DFT results

| Crystal | Symmetry | System | Functional | Remark | Result |
|---|---|---|---|---|---|
| Hf3SnS8 | No. 10 | isolated sheet, 1L | DFT (LDA) | - | electron band mass 0.29 m₀ |
| K2ZnO2 | No. 72 | Ag replacing K, 1 out of 12 | DFT-PBEsol | - | calculated largest gap near EF 1.574 eV; calculated E_gap (HOMO-LUMO) 1.574 eV |
| CaMg4La5 | No. 123 | (110) face, 8.3 Å slab | hybrid DFT (HSE06) | doubtful | D(E) averaged from about 0.2 eV below to about 0.2 eV above EF 0.862 states/eV per atom |
| Ta2CoSi2 | No. 12 | - | SevenNet-0 (machine-learned potential) | - | enthalpy of formation -0.66 eV per atom |
| WAl12 | No. 204 | Zr replacing Al, 1 out of 24 | DFT (r2SCAN) | - | D(E) averaged from about 0.4 eV below to about 0.4 eV above EF 0.358 states/eV per atom |
| BeZnTe2 | No. 156 | (11-20) face, 6.2 Å slab | DFT-PBEsol | - | calculated minimum direct band gap 2.139 eV |
| NbWS4 | No. 160 | neutral W-on-Nb antisite (site 2 of 2), calculated in a cell of 36 atoms | r2SCAN+D3(BJ) | - | average nearest-neighbor outward relaxation at the defect site -0.046 Å; largest host-atom relaxation distance 0.049 Å |
| CsRbAuP | No. 38 | - | DD-RSH-CAM | - | calculated largest gap near EF 1.739 eV; calculated E_gap (HOMO-LUMO) 1.739 eV |
| Ag14InSn | No. 123 | neutral Ag-site vacancy (site 1 of 5), 32 atoms per supercell, pure elements as reference | DFT (LDA) | doubtful: it includes the strain energy of another functional's geometry | formation energy E_f 1.46 eV |
| Sr2AgBi | Fm-3m | (110) surface, 11.2 Å film | TM | doubtful: it includes the strain energy of another functional's geometry | surface energy per unit area 0.63 J/m^2 |
| half-Heusler NaCdAs | - | (110) face, 13.8 Å slab | DFT (r2SCAN) | - | surface energy per unit area 0.41 J/m^2 |
| Au4InGa2 | No. 166 | - | DFT (r2SCAN) | - | D(E) averaged from about 0.2 eV below to about 0.2 eV above EF 0.366 states/eV per atom |
| La2PdSi3 | No. 191 | neutral Pd-on-La antisite (next to 12 Si), 24 atoms per supercell, pure elements as reference | hybrid DFT (HSE06) | doubtful: it includes the strain energy of another functional's geometry | formation energy E_f 3.63 eV |
| HfRhPtIn | I-4m2 | (100) surface, 6.3 Å film | r2SCAN+SOC | - | D(E) averaged from about 0.2 eV below to about 0.2 eV above EF 0.754 states/eV per atom |
| IrAl3 | No. 136 | (100) face, 16.3 Å slab | DFT (r2SCAN) | - | work function φ 4.57 eV |
| Ge5Se2Te3 | Cm | neutral Ge vacancy (site 4 of 5), 30-atom cell, from the pure elements | DFT (r2SCAN) | - | formation energy E_f 0.38 eV |
| Ni2AgSn | - | (100)-oriented slab, t_film ≈ 9 Å, surface ∥ parent {0001}_hex | vdW-DF2 | - | D(E) averaged from about 0.2 eV below to about 0.2 eV above EF 0.704 states/eV per atom |
| SrCa8Mg4 | No. 12 | Hf replacing Ca (14-fold site), 1 out of 16 | r2SCAN+SOC | - | D(E) averaged from about 0.4 eV below to about 0.4 eV above EF 1.013 states/eV per atom |
| Sc6Sn2Si | No. 157 | Ti replacing Sc (12-fold site), 1 out of 18 | hybrid DFT (HSE06) | doubtful | substitution energy 0.02 eV |
| TaSe2 | Cmce | sheet, 3 layers | rev-vdW-DF2 | - | D(E) averaged from about 0.2 eV below to about 0.2 eV above EF 0.844 states/eV per atom |
| AgCuS | No. 63 | neutral Cu-on-Ag antisite, 24 atoms per supercell, pure elements as reference | hybrid DFT (HSE06) | doubtful: it includes the strain energy of another functional's geometry | formation energy E_f -0.14 eV |
| Cd6S5Se | No. 21 | neutral Se-on-S antisite (site 2 of 3), calculated in a cell of 24 atoms | hybrid DFT (HSE06) | - | calculated largest gap near EF 1.969 eV; calculated E_gap (HOMO-LUMO) 1.969 eV |
| Hf4Co7Ge3Si3 | No. 160 | neutral Co-site vacancy (6-fold site), calculated in a cell of 34 atoms | DFT (r2SCAN) | - | average nearest-neighbor outward relaxation at the defect site 0.024 Å; largest host-atom relaxation distance 0.048 Å |
| Ag8Al | I4/mmm | (100) surface, 12.8 Å film | AM05 | doubtful: it includes the strain energy of another functional's geometry | surface energy per unit area 1.27 J/m^2 |